First-principles data

V9Te7Se (space group P1)
functional: HSE06
theoretical bandgap: 0.00 eV

Fe₃Al₂ (space group Fdd2, #43)
functional: HISS
theoretical bandgap: 0.00 eV

Nb₂Ni₂GeSi (space group Pmc2₁, #26), (010) surface, thickness t = 7.1 Å
functional: HSE12
theoretical bandgap: 0.00 eV

Sc3RhCu2 (space group P-3m1)
functional: optB88-vdW
theoretical bandgap: 0.00 eV

Ba2NiSbO6 (space group Fm-3m)
functional: TM
theoretical bandgap: 0.00 eV

Ca₂YGa₆, (101̄0)-oriented slab, film thickness ca. 13 Å, Miller–Bravais indices {11-20} in the underlying hexagonal lattice
functional: HSE06
theoretical bandgap: 0.00 eV

HgZn₄S₂Se₃ (space group Cm, #8)
functional: HSE06
theoretical bandgap: 1.85 eV

Cu3N (space group Pm-3m)
functional: PBEsol
remark: doubtful: the gap is so narrow that the bands may be crossed or inverted
theoretical bandgap: 0.05 eV
lab value: optical gap = 1.92 eV (anti-ReO3, UV-vis absorption)